Simulation summary

formula, symmetry, case, theory, remark, result
Mg8Sc8Sn8PN23, P1, -, HSE06 hybrid DFT, -, cell parameter a 8.089 Å; unit-cell edge length b 8.109 Å; unit-cell parameter c 10.55 Å
Co3PdNi2(11-20), P3m1, 5.1 Å thick film, HSE06 hybrid DFT, "doubtful: the cells may be in different spin or electronic states, so their differences needn't come from the stated change", N(E) within ~0.2 eV of E_F 0.252 states/eV per atom; spin polarization near the Fermi level 17.39 %
MgYAu2, P6_3/mmc, "Li at the Mg position (LiMg), site fraction 1/8", MACE-MPA-0 (machine-learned potential), -, substitutional energy 0.15 eV
wurtzite silicon carbide, -, "Br at the C position (BrC), site fraction 1/36", HSE06 hybrid DFT, -, substitutional energy 9.13 eV
PtCu2Al, C2/m, -, HSE06 hybrid DFT, -, N(E) within ~0.2 eV of E_F 0.225 states/eV per atom; average electron speed at the Fermi level 10.75 10⁵ m/s
Ca2PtAuN, P4/mmm, "neutral Pt-on-Au antisite, 30-atom cell", r²SCAN+SOC, -, N(E) within ~0.4 eV of E_F 0.392 states/eV per atom
Rb2TlInI4, P2/m, "Se at the I position (SeI) (next to 2 In, 3 Rb and 1 Tl), site fraction 1/16", HSE06 hybrid DFT, -, calculated largest energy gap near the Fermi level 2.024 eV; calculated ε(lowest unoccupied) − ε(highest occupied) 0.608 eV; net spin magnetisation per cell 1 μB; largest local spin magnetic moment μ_spin 0.258 μB
ordered Mg0.5Cd0.5Te(100), Pmn2_1, 11.4 Å thick film, GGA-PBEsol, -, ionization energy 5.62 eV